Computed values

- Ru(10-10) + 1.1 Cl nm⁻² (terrace), etch step *RuOCl + *Cl → RuOCl2(g) (the Ru is an adatom, and takes Cl from the terrace), simulation cell with a 0.92 nm² cross-section parallel to the surface: RPBE//r2SCAN+rVV10 (remark: not checked against measurements; its electronic state is in doubt; r2SCAN+rVV10's magnetism here may be an artefact; the open-shell product is less sure) overall activation energy with desorption included, taken as the largest climb from any state to a later one 5.25 eV
- hydroxylated α-Al2O3(0001) surface (15.3 bridging OH nm⁻²), reaction O-H* + O-Hf(OH)3* → (O)2Hf(OH)2* + H2O (condensation; following O-H* + HfCl4 → O-HfCl3* + HCl and then O-HfCl3* + H2O → O-HfCl2(OH)* + HCl and then O-HfCl2(OH)* + H2O → O-HfCl(OH)2* + HCl and then O-HfCl(OH)2* + H2O → O-Hf(OH)3* + HCl; the grafted Hf is bonded to one O and two OH of the surface), cell cross-section 1.37 nm² parallel to the surface: HSE06-D3(BJ)//r2SCAN+rVV10 (remark: not checked against measurements; the path ends above the lowest product, and the step's own rise may be far lower) overall reaction barrier, maximum energy rise from any state to a subsequent state, including product desorption 1.62 eV
- fluorinated (110) surface of rutile SnO2 bearing 9.3 F atoms per nm², ligand transfer F* + Hhfac → hfac* + HF, which hands hfac to a top Sn atom (originally bonded to 5 O and 1 F), simulation cell with a 1.29 nm² cross-section parallel to the surface: r2SCAN+rVV10 (remark: this method missed its lab check on barriers; a lower path may exist; its electronic state is in doubt; sensitive to the slab's thickness) overall activation energy with desorption included, taken as the largest climb from any state to a later one 1.14 eV
- near-surface diffusion of C away from the bulk in Si/Ti-terminated TiSi(210), axes b < c < a, 1.0 C atoms/nm², from its most stable site 2.15 to 4.3 Å deep to that up to 2.15 Å deep: r2SCAN+rVV10 on rescaled rev-vdW-DF2 geometries (remark: not checked against measurements) overall activation energy (no ZPE) 1.48 eV
- a-SiO2 with 4.1 OH/nm², reaction O-H* + SiMe2(NMe2)2 → O-SiMe2(NMe2)* + HNMe2 (first ligand exchange), cell cross-section 1.45 nm² parallel to the surface: rev-vdW-DF2//r2SCAN+rVV10 (remark: r2SCAN+rVV10 missed its lab check on barriers; a higher saddle may lie on the way; one patch of a glass that a learned potential made; other bonds change too; the path ends above the lowest product, and the step's own rise may be far lower; the saddle covers only a later part of the step) overall reaction barrier, maximum energy rise from any state to a subsequent state, including product desorption 0.77 eV
- β-Si3N4 (0001) surface with NH2 and NH densities of 6.0 and 6.0 nm⁻², respectively, reaction N-H* + CoCp(CO)2 → N-Co(CO)2* + CpH (first ligand exchange), cell cross-section 1.50 nm² parallel to the surface: HSE06-D3(BJ)//r2SCAN+rVV10 (remark: r2SCAN+rVV10 missed its lab check on barriers; the path ends above the lowest product, and the step's own rise may be far lower) overall reaction barrier, maximum energy rise from any state to a subsequent state, including product desorption 2.33 eV
- hydroxylated monoclinic ZrO2(-111), with 4.5 bridging OH per nm², reaction O-H* + Zr(NMe2)4 → O-Zr(NMe2)3* + HNMe2 (first ligand exchange), 1.33 nm² cell: r2SCAN+rVV10 (remark: this method missed its lab check on barriers; a higher saddle may lie on the way; a lower path may exist; the path ends above the lowest product, and the step's own rise may be far lower) overall reaction barrier, maximum energy rise from any state to a subsequent state, including product desorption 0.73 eV
- inward N diffusion step at the CoSi(100) surface terminated by Co and Si, 4 N adatoms per cell (5.1 per nm²), the least tightly bound one going from its lowest-energy adsorbed state to its lowest-energy absorbed state up to 2.15 Å deep, the rest staying on the surface: rev-vdW-DF2 (remark: not checked against measurements; metastable, as a structure with two adatoms bonded lies lower; the saddle leads to a state with a displaced host atom) overall activation energy (no ZPE) 0.66 eV, ZPE(TS) − ZPE(IS) -0.03 eV, frequency factor at 300 °C 8.9e+12 s⁻¹
- LaF3 (0001) surface, ligand transfer F* + B(OCH3)3 → OCH3* + BF(OCH3)2, which hands OCH3 to a top La atom (originally bonded to 9 F), simulation cell with a 1.33 nm² cross-section parallel to the surface: HSE06-D3(BJ)//r2SCAN+rVV10 (remark: r2SCAN+rVV10 missed its lab check on barriers; a higher saddle may lie on the way; a lower path may exist; other bonds change too; the saddle covers only a later part of the step) overall activation energy with desorption included, taken as the largest climb from any state to a later one 1.58 eV
- in-diffusion of H at Mo/Si-terminated tetragonal MoSi2(110), 1.9 hydrogen atoms nm⁻², surface to subsurface (depth ≤ 2.15 Å), most stable site in each region: rev-vdW-DF2 (remark: not checked against measurements) overall activation energy (no ZPE) 1.31 eV, ZPE(TS) − ZPE(IS) 0.04 eV, frequency factor at 300 °C 3.3e+12 s⁻¹
- H/Si(100)-(2×1) with H-Si-Si-H dimers, etch step (*Si)2(*SiH)Si• + XeF2(g) → (*Si)2(*SiH)SiF + XeF(g) (the dangling bond taking F from XeF2), computational cell spanning 1.18 nm² in the surface plane: HSE06-D3(BJ)//r2SCAN+rVV10 with a ωB97M-V cluster correction (remark: r2SCAN+rVV10 missed its lab check on barriers; no saddle was found; other bonds change too; semilocal DFT tends to lower or remove radicals' barriers) effective barrier (largest energy rise from an earlier to a later state along the pathway, including desorption) 3.22 eV
- Pd(111) + 1.0 Br nm⁻² (terrace), etch step *Pd + *Br → PdBr(g) (the Pd is an adatom, and takes Br from the terrace), simulation cell with a 1.05 nm² cross-section parallel to the surface: rev-vdW-DF2//r2SCAN+rVV10 (remark: not checked against measurements; a higher saddle may lie on the way; its electronic state is in doubt; the open-shell product is less sure) overall activation energy with desorption included, taken as the largest climb from any state to a later one 3.33 eV